Computed values

| compound | symmetry | theory | energy of mixing from GaP and AlP in the F-43m structure [meV/atom] |
|---|---|---|---|
| AlGa$_{3}$P$_{4}$ | P-43m | MS2 | 0.588 |
| Al$_{3}$GaP$_{4}$ | P-43m | revPBE | 1.509 |
| AlGaP2 | P-4m2 | MS2 | 0.619 |